Calculated properties

At the r2SCAN with spin–orbit coupling level, holes in BaCu2GeSeS3 [P1] (remark: The undoped crystal's own electrons and holes change the coefficient by 10 μV/K or more up to 10¹⁸ per cm³ at 900 K, and the second set's often at heavier doping and lower temperature too. Those values hang on the gap, and on giving electrons and holes the same relaxation time. r2SCAN usually makes a gap too narrow. HSE06 gives these bands a gap of 1.60 eV) shows a thermopower at 300 K for a doping level of 1e+18 cm⁻³ of 449 μV K⁻¹, a thermopower at 300 K for a doping level of 1e+19 cm⁻³ of 256 μV K⁻¹, a thermopower at 300 K for a doping level of 1e+20 cm⁻³ of 95 μV K⁻¹ and a thermopower at 300 K for a doping level of 1e+21 cm⁻³ of 23 μV K⁻¹.
At the r2SCAN level, Ti2GeSi3 [C2221] shows an average linear thermal expansion coefficient at 100 K of 4.6 ×10⁻⁶ K⁻¹, an average linear thermal expansion coefficient at 200 K of 8.9 ×10⁻⁶ K⁻¹, an average linear thermal expansion coefficient at 300 K of 10.4 ×10⁻⁶ K⁻¹, an average linear thermal expansion coefficient at 400 K of 11.0 ×10⁻⁶ K⁻¹, an average linear thermal expansion coefficient at 500 K of 11.3 ×10⁻⁶ K⁻¹ and an average linear thermal expansion coefficient at 700 K of 11.6 ×10⁻⁶ K⁻¹.
At the r2SCAN level, K2Cu2ThS4 [C2/m] (at 300 K) shows a phonon thermal conductivity in the a direction inside one 100 nm grain of 1.3 W m⁻¹ K⁻¹, a phonon thermal conductivity in the b direction inside one 100 nm grain of 1.8 W m⁻¹ K⁻¹ and a grain-interior phonon thermal conductivity parallel to c at 100 nm grain size of 0.72 W m⁻¹ K⁻¹.
At the r2SCAN with spin–orbit coupling level, holes in Sr2PdF6 [Cmce] (remark: The holes are so heavy that they may hop rather than move in bands, which the calculation assumes) shows a thermopower at 900 K for a doping level of 1e+18 cm⁻³ of 824 μV K⁻¹, a thermopower at 900 K for a doping level of 1e+19 cm⁻³ of 629 μV K⁻¹, a thermopower at 900 K for a doping level of 1e+20 cm⁻³ of 430 μV K⁻¹ and a thermopower at 900 K for a doping level of 1e+21 cm⁻³ of 226 μV K⁻¹.
According to r2SCAN, CuPt-ordered Ga0.5Al0.5As [R3m] has an rms displacement of Al along one axis at 0 K of 5.1 pm, an rms displacement of Al along one axis at 300 K of 9.1 pm, an rms displacement of Ga along one axis at 0 K of 4.3 pm, an rms displacement of Ga along one axis at 300 K of 9.2 pm, an rms displacement of As along one axis at 0 K of 4.0 pm and an rms displacement of As along one axis at 300 K of 8.5 pm.
At the r2SCAN+rVV10 and r2SCAN level, Cu3NbTe3S [R3m] (remark: signs depend on the cell's orientation) shows a piezoelectric constant e15 of 0.09 C m⁻², a piezoelectric constant e22 of 0.04 C m⁻², a piezoelectric constant e31 of 0.02 C m⁻² and a piezoelectric constant e33 of -0.19 C m⁻².
At the r2SCAN level, DyPS4 [I4_1/acd] shows an rms vibrational amplitude of dysprosium along a single axis at T = 0 K of 0.037 Å, an rms vibrational amplitude of phosphorus along a single axis at T = 0 K of 0.046 Å and an rms vibrational amplitude of sulfur along a single axis at T = 0 K of 0.055 Å.
According to r2SCAN, Nb21S8 [I4/m] (at 600 K) has a cutoff frequency for 50% of the phonon heat transport of 78 cm⁻¹ and a cutoff frequency for 90% of the phonon heat transport of 142 cm⁻¹.